When La2SSe2 [P-6m2] is calculated with GGA-PBEsol, the electron band mass is 0.91 m_e.
When PbGeTi2O6 [I4mm] is calculated with PBE+rVV10L (remark: doubtful), the electron band mass is 1.26 m_e.
We ran WC on the lead calcium hafnium oxide PbCaHf2O6 [P4/mmm] and found that its electron band mass is 0.63 m_e.
We ran LDA (VWN) on Hf2ZrSnO8 [C2/m] and found that its electron band mass is 1.25 m_e.
We ran r2SCAN+rVV10 on Sc3YB2N6 [Cm] and found that its electron band mass is 1.29 m_e.
We ran LDA on MgZnTe2 [P3m1] (+1.2% biaxial strain in the (0001) plane) and found that its electron band mass is 0.12 m_e.
When GeC2O6 [C222] is calculated with WC, the electron band mass is 0.79 m_e.
When the lead magnesium sulfide PbMg3S4 [R3m] is calculated with r²SCAN, the electron band mass is 0.82 m_e.
When CsBa2PI2 [P-6m2] is calculated with RPBE, the electron band mass is 0.42 m_e.
When GaAlO3 [R3c] (-3% biaxial strain in the (0001) plane, other dimensions held) is calculated with PBE+D3, the electron band mass is 0.36 m_e.
We ran LDA on Ba3O2Se [I4/mmm] and found that its electron band mass is 0.39 m_e.
When the aluminum vanadium nitride Al3V3N8 [Pm] (+0.5% biaxial strain in the (100) plane) is calculated with GGA-PBEsol (remark: doubtful), the electron band mass is 1.33 m_e.
When BaCaZr2O6 [I-42m] (on the lattice of BaSrZr2O6) is calculated with SCAN, the electron band mass is 0.91 m_e.
We ran GGA-PBE on the cesium titanium selenide Cs4TiSe4 [P-43m] and found that its electron band mass is 1.76 m_e.
When zinc-blende CdS [F-43m] is calculated with GGA-PBEsol, the electron band mass is 0.11 m_e. In the lab, CdS (phase not stated) shows an electron mass of 0.21 m_e (weighted average over directions).
We ran LAK on cubic perovskite CsPbBr3 (+0.75% biaxial strain in the (001) plane) and found that its electron band mass is 0.26 m_e.
We ran WC on CTiO4 [F-43m] and found that its electron band mass is 2.54 m_e.
We ran GFN1-xTB (tight binding) on W3MoS4Se4 [Pm] (-1.5% uniaxial strain along [010]) and found that its electron band mass is 0.80 m_e.
We ran rev-vdW-DF2 on Ga4TeSe2S [Cm] (-2.4% biaxial strain in the (001) plane) and found that its electron band mass is 0.17 m_e.
We ran GGA-PBEsol on the scandium tantalum oxide ScTaO4 [P21] and found that its electron band mass is 1.97 m_e.
We ran LDA on 4H-SiC (-1% biaxial strain in the (11-20) plane) and found that its electron band mass is 0.35 m_e. Experimentally, unstrained SiC (4H, P63mc) has an electron mass of 0.36 m_e (conductivity).
We ran LDA on SbSI [Pnma] (+0.75% uniaxial strain along [001]) and found that its electron band mass is 0.31 m_e.
We ran LDA on a sheet of Sb2Ge3O9 (+1.5% uniaxial strain in its plane, at right angles to a shortest lattice vector, other dimensions held) and found that its electron band mass is 5.35 m_e.
When the magnesium tin zinc oxide Mg4SnZnO6 [P2/m] (at 6 GPa) is calculated with GGA-PBEsol, the electron band mass is 0.50 m_e.